DFT results

Task: estimate the r2SCAN+D4 result for Heusler Ru2MnSi (Fm-3m).
Answer: V/N 13 Å3/atom